compound, space group, case, theory, unit cell dimension a [angstrom], cell parameter along the c axis [angstrom], measured
zinc gallium selenide ZnGa₂Se₄, I4̄, +3% biaxial strain in the (001) plane, PBE, 5.799, 10.75, "unstrained ZnGa2Se4 (thiogallate, I-4): a = 5.496, c = 10.99 Å"